First-principles data

BaPb<sub>2</sub>C<sub>2</sub>O<sub>6</sub>F<sub>2</sub> in R-3m, #166, two-dimensional crystal, thickness of 3 layers | rVV10 | conduction band minimum below the vacuum level 1.6 eV